First-principles data

Compound	Space group	System	Functional	Remark	Result
single V adatom on suspended graphene with a six-atom vacancy formed by removing one hexagonal ring	-	where it lands	r2SCAN+rVV10	-	atoms-in-molecules (AIM) charge on V 1.44 e; nearest-neighbor V–C distance 2.15 Å
a polycrystalline C54 TiSi2 interconnect line with no liner	-	trench twice as deep as wide, 295 K, diffuse walls, grains as long as the conductor is wide	r2SCAN + a Boltzmann-Landauer line model	not checked against measurements; some of the line model's inputs missed their lab checks	resistivity from phonon scattering 11.0 μΩ cm; resistivity added by wall scattering (10 nm wide trench) 9.11 μΩ cm; resistivity added by wall scattering (20 nm wide trench) 4.41 μΩ cm; resistivity added by grain-boundary scattering (10 nm wide trench) 20.6 μΩ cm; resistivity added by grain-boundary scattering (20 nm wide trench) 10.3 μΩ cm
wurtzite AlN with La on 33.3% of the cation sites	-	(0001) film at -2% biaxial strain, one quasi-random Al32La16N48 cell, uniform polarization reversal through the layered hexagonal structure	r2SCAN+rVV10	-	VTS per cation 28.76 Å3; (c/a)_TS 1.831; computed band gap (at the transition state) 1.55 eV
the gas-phase dissociative ionization e⁻ + BF2(NH2) → BF2 + NH2⁺ + 2 e⁻	-	-	CCSD(T)//ωB97X-D3(BJ)	not checked against measurements	thermochemical onset at 0 K 16.93 eV
solid C3H9B (SMILES CB(C)C)	-	molecular crystal, space group C2/c, 4 formula units per primitive cell	r2SCAN-D4//rev-vdW-DF2	the same calculation in rev-vdW-DF2 missed its lab check on differences between like compounds; the volume may be wrong, to judge by measurements	static sublimation energy without vibrational contributions 32.5 kJ/mol; enthalpy of sublimation at 298 K 27.3 kJ/mol; static sublimation energy (D4 dispersion term only) 20.6 kJ/mol
C at an interstitial site near the interface between (11-20)-oriented 4H-SiC and its SiO2 overlayer	-	0.9 Å into the amorphous SiO2 from interface 1, bonded to 1 C + 2 Si at charge +2, bonded to 1 C + 2 Si at charge -2, Fermi level at the VBM of 4H-SiC, against graphite	HISS	one site in one model; includes a wider rearrangement of the stack; the defect moves or rebonds away from this site; not converged with the cell's size; not checked against measurements	E^f (q = -2) 10.54 eV
decomposition of surface-bound CHCHCCHCHC to surface-bound CCHCHCCHC and hydrogen adatom on Ni(111)	-	-	rev-vdW-DF2	not checked against measurements	reaction energy relative to isolated adsorbed species, without coadsorbate interactions 0.02 eV
amorphous Ga2O3 (a-Ga2O3)	-	Ga atom (bonded to 5 O at 1.86 to 2.02 Å), defect-free, quenched sample 1	LAK on r2SCAN geometries	such values missed their lab check; a learned potential made the glass	quadrupole interaction constant C_Q of the ⁷¹Ga nucleus -9.0 MHz
ZrO2(-111) (monoclinic, fluorinated surface, 18.0 F/nm²)	-	reaction ZrH2* + F* + SiH4(g) → ZrH3* + SiH3F(g) at a top Zr atom (originally bonded to already come out onto the surface, 6.4 Å from its site, and has 6 F), in a rebuilt form of the surface, 1.33 nm² cell	r2SCAN+rVV10	not checked against measurements; includes a rearrangement of the surface; the surface has many rebuilt forms, and lower ones may exist; the surface is metastable, as it has a lower form	reaction energy of the ligand's uptake 0.64 eV
pristine ruthenium (0001) substrate	-	Mo atom (bonded to 2 O and 2 Cl, and to Ru of the surface) of intact adsorbed MoO2Cl2, coverage 0.99 per nm²	RPBE ΔSCF on r2SCAN+rVV10 geometries	not checked against measurements; partly dissociated, with a bond stretched by over 18%; at best metastable, as a reacted form is lower; less sure for a transition metal in a compound	vacuum-referenced Mo 3d5/2 binding-energy shift (work function of the adsorbate-free surface added) vs. gas-phase MoO2Cl2 (Mo bonded to 2 O and 2 Cl) -5.36 eV
monoclinic (P21/c) HfO2 with Gd on 12.5% of the cation sites, Si on 6.25% of the cation sites and compensating vacancies on 3.12% of the O sites	-	stress-free, one quasi-random Hf26Gd4Si2O62 cell	r2SCAN+rVV10	not checked against measurements	Hill bulk modulus, BH 151 GPa; isotropic aggregate shear modulus, (GV + GR)/2 77 GPa
amorphous SiO2 surface with an OH density of 4.1 nm⁻²	-	reaction [C6H5O3P]H* + MoCl5 → [C6H5O3P]MoCl4* + HCl at a full inhibitor layer of phenylphosphonic acid (bound by PhPO3H2 + OH* → PC6H6O3* + H2O; 3.4 per nm²), 1.45 nm² cell	optB88-vdW//r2SCAN+rVV10	not checked against measurements; a chelated product may be lower; one patch of a glass that a learned potential made; the slab has a lower form	ΔE, separated reactants → separated products 0.57 eV
clean NiAl(110) surface	-	Si atom (in H7NSi3; bonded to 2 H and N, and to Ni of the surface) of reacted trisilylamine (split into H7NSi3 (on Al and Ni) and 2 × H (on Ni)), coverage 1.08 per nm²	r2SCAN ΔSCF on r2SCAN+rVV10 geometries	not checked against measurements; other products may be lower	Si 2p3/2 core-level shift with respect to gaseous SiH3(NSi2H6) (its Si bound to 3 H and N) after addition of the adsorbate-free surface work function -2.07 eV; initial-state part of the Si 2p3/2 shift (relative to Si bonded to 3 H and N in gaseous SiH3(NSi2H6), after adding the adsorbate-free surface's work function) 0.90 eV; final-state (screening) part of the Si 2p3/2 shift (relative to Si bonded to 3 H and N in gaseous SiH3(NSi2H6), after adding the adsorbate-free surface's work function) -2.97 eV
Ba-Pb compound BaPb	#63	r2SCAN structure, axes c < a < b	HSE06 + Boltzmann transport with a constant mean free path	the same calculation in r2SCAN missed its lab check; so anisotropic that a polycrystal's value can lie far from the mean	Hall carrier density at 295 K from the absolute value of the average Hall coefficient 0.252 ×10²² cm⁻³; Hall mobility at 295 K normalized to a 1 nm mean free path 3.98 cm2/V·s
As replacing N at the 180° (10-10) DW in wurtzite-phase AlN	-	the zigzag inversion boundary IDB*, charge 0, one defect per 93 Å² of wall	r2SCAN on r2SCAN+rVV10 geometries	not checked against measurements	defect–domain-wall binding energy (positive = attractive) 0.038 eV; unsigned energy difference of the defect between the two domains 0.000 eV
Al(CH3CH(CH2)CH3)3 adsorbed on Al/Co-terminated CoAl(110)	-	-	rev-vdW-DF2	some starts fell apart, so it may be short-lived	adsorption-induced change in zero-point energy -0.12 eV; adsorbate net charge from Bader charge analysis -0.08 e; change in work function due to adsorption of one adsorbate per 1.6 nm² -0.50 eV; ω_max of the adsorbate (harmonic) 3012 cm⁻¹
S-substitutional P in freestanding ML 2H-MoS2	-	-	r2SCAN+rVV10	-	stable charge state at midgap Fermi level -1 e
zinc-blende-type AlN alloyed with Gd at a cation fraction of 33.3%	-	stress-free, one quasi-random Al32Gd16N48 cell	HSE06 on r2SCAN+rVV10 geometries	not checked against measurements; 4f levels left out	valence band edge relative to the wurtzite VBM, with levels aligned at the anions -0.06 eV; CBO with respect to the wurtzite phase (anion-aligned, positive if higher than in wurtzite) -0.13 eV
pristine TiN(100) after an uptake of 5.6 O atoms nm⁻²	-	recoil ejection of O from the surface, kick along the outward normal to the O atom, which has 2 O-Ti bonds to the surface and is outermost, 0.71 nm² cell at 0 K, one trajectory after a recoil of 9.942 eV	r2SCAN molecular dynamics	-	sphere-integrated magnetic moment on the O after 5.08 fs 0.00 μB; sphere-integrated magnetic moment on the O after 11.17 fs 0.00 μB; sphere-integrated magnetic moment on the O after 17.88 fs 0.96 μB; sphere-integrated magnetic moment on the O after 27.99 fs 1.12 μB; sphere-integrated magnetic moment on the O after 40.73 fs 1.25 μB; sphere-integrated magnetic moment on the O after 53.53 fs 1.32 μB
gaseous CaBr	-	name: calcium monobromide	ωB97M-V//ωB97X-D3(BJ)	-	positive-ion energy change on relaxing from the neutral's geometry -0.04 eV; energy change of the anion on relaxation from the neutral geometry -0.08 eV
O-site vacancy at the (110)-plane 180° domain wall in Pca2₁ orthorhombic Hf0.5Zr0.5O2	-	with the tetragonal pattern reversed and the polar layers in register, cations ordered in planes that alternate along c, charge 0, defect at (0.25, 0.75, 0.25) of the non-polar parent's cell, 3-fold O site, one defect per 74 Å² of wall	HSE06 on r2SCAN+rVV10 geometries	not checked against measurements	defect–domain-wall binding energy (positive = attractive) 0.316 eV; unsigned energy difference of the defect between the two domains 0.003 eV
otherwise H-saturated Ge(110) surface	-	band of the antisymmetric deformation of SiH3 bonded to Ge (2 modes per cell) at the reacting site before the step SiH3* → SiH* + H2(g) (at two bonded surface atoms (Ge-SiH3 and Ge-H)), 1.4 nm² cell	rev-vdW-DF2	-	mean harmonic wavenumber weighted by IR intensity 901 cm⁻¹
12.5 cat.% Y + 6.25 cat.% Ce co-doped tetragonal HfO2 (P42/nmc) with compensating O vacancies on 3.12% of O sites	-	stress-free, one quasi-random Hf26Y4Ce2O62 cell	HSE06 on r2SCAN+rVV10 geometries	the same calculation in r2SCAN+rVV10 missed its lab check; the polar phase is strongly distorted; the tetragonal cell is distorted, and is tetragonal only on average	relative energy with respect to the ferroelectric Pca2_1 phase 3.6 meV per formula unit
gaseous SiHMe2	-	name: hydridodimethylsilicon	ωB97M-V without VV10//ωB97X-D3(BJ)	not checked against measurements	orientationally averaged static electronic polarizability 8.84 Å3